Simulation summary

compound & symmetry & theory & remark & energy of the lowest plasmon for the best-conducting or the mean polarisation [eV] \\
\hline
cubic CuSc$_{2}$Li & F$\bar{4}$3m & r2SCAN, for the best-conducting or the mean polarisation & above a zero of ε1 at 3.48 eV that is too damped to count & 7.16 \\
cubic AuCu$_{4}$Ca & F$\bar{4}$3m & r2SCAN, for the best-conducting or the mean polarisation & above a zero of ε1 at 4.82 eV that is too damped to count & 9.20 \\